DFT results

According to r2SCAN, hexagonal Laves phase NbFe2 has a net spin moment of 1.48 μB/atom.
At the r²SCAN+rVV10 level, hexagonal Te5 Ti4 (No. 194) shows an E_f of -0.78 eV/atom.
At the r2SCAN level, tetragonal C8 Fe1 Ti5 V2 (No. 139) shows a net spin moment of 0.00 μB/atom.
According to r2SCAN, Zr3Fe3Ga2Si (P-62m) has a bulk modulus B0 of 125 GPa.
At the r²SCAN+rVV10 level, Mn3AlAs3 (Cmcm) shows a computed band-gap energy of 0.00 eV.
At the r²SCAN+rVV10 level, hexagonal K7 P3 (No. 194) (no spin) shows a computed smallest direct gap of 0.28 eV.
At the r2SCAN level, rhombohedral Cr1 Mg1 P1 (No. 166) shows a largest local moment of 3.53 Bohr magnetons, a μ_0M_s of 0.00 T and an energy by which FM order is favored over the best competing order of -347 meV per magnetic atom.
At the PBEsol level, the (101) surface of CrCoAl2 (P4/mmm) shows a work function Φ of 4.14 eV.
In the lab, K2O (Fm-3m) shows a formation enthalpy of -361.5 kJ/mol (298 K). At the r2SCAN level, K2O (Fd-3m) shows an E_f of -1.05 eV/atom.
According to r²SCANh, orthorhombic Mg1 O4 Sm2 (No. 55) has a volume of 13.1 Å3/atom.
At the r²SCAN+rVV10 level, monoclinic Mo2 O7 Sn1 (No. 14) shows a largest local moment of 0.06 Bohr magnetons, a μ_0M_s of 0.02 T and an absolute spin polarisation at the Fermi level of 37 %.
According to HSE06, WMo2N6 (P-62m) has a computed smallest direct gap of 1.66 eV.
According to r²SCAN+rVV10, rhombohedral boron monoselenide (BSe) (No. 166) has a net spin moment of 0.00 μB/atom.
At the r²SCAN+U level, ZnFeVO5 (C2/c) shows a largest local moment of 3.96 Bohr magnetons, a μ_0M_s of 0.00 T and an energy by which FM order is favored over the best competing order of -94 meV per magnetic atom.
According to r2SCAN, the (10-11) rhombohedral Bi3 In1 Ir4 O14 surface (No. 166) has a surface energy of 1.25 J m-2.
According to r2SCAN, monoclinic Au2 Hf1 O5 (No. 14) has an E_f of -1.48 eV/atom.
At the r²SCAN+U level, trigonal Cd2 Mg12 Ni3 O21 Zn4 (No. 164) shows a computed smallest direct gap of 1.00 eV.
According to r2SCAN, trigonal Ge3 N4 Zn3 (No. 164) has a density of 6.01 g/cm3, a decomposition energy (negative if stable) of 378 meV per atom, an E_coh of 3.41 eV/atom and a DOS at EF of 0.18 per eV per atom.
At the r2SCAN level, monoclinic boric oxide (B2O3) (No. 9) shows an electronic dielectric constant of 1.99.
According to PET-MAD, harmonic, on a structure that the potential relaxed and DFT didn't, monoclinic F6 Sc1 Y1 (No. 11) has a minimum optical mode frequency at Γ from a machine-learning force field (MLFF, imaginary modes negative) of 39 cm-1, a maximum phonon frequency at Γ from a machine-learned interatomic potential (no NAC) of 639 cm-1, a MLIP-predicted frequency of the softest cell-doubling mode (negative for an unstable mode) of 19 cm-1, a frequency of the most unstable phonon mode with a machine-learned interatomic potential (negative, or 0 if all modes are stable) of 0 cm-1, a MLIP maximum phonon frequency of 642 cm-1 and a mean phonon frequency ⟨ω⟩ (MLIP) of 285 cm-1.
According to r2SCAN, Cs3MgInSn3 (Pnma) has a net spin moment of 0.00 μB/atom.
According to r2SCAN, triclinic O13 Y2 Zr5 (No. 1) has an E_f of -3.79 eV/atom.
At the r2SCAN level, monoclinic Ga3 Ge2 (No. 5) shows a net spin moment of 0.00 μB/atom.
According to r²SCAN+rVV10, triclinic Ir2 Rh1 S5 (No. 2) (remark: the magnetic order is undecided) has a net spin moment of 0.00 μB/atom.